crystal, symmetry, theory, wavelength of the reflectance dip [nm], dip reflectance [%]
Nb6RuZn, I4/mmm, DFT-r2SCAN, 600, 61
ZnCuRu2, P4mm, DFT-r2SCAN, 620, 63
Al6AuY2Ge4, R-3m, DFT-r2SCAN, 410, 46
WRu3, Pmmn, DFT-r2SCAN, 580, 61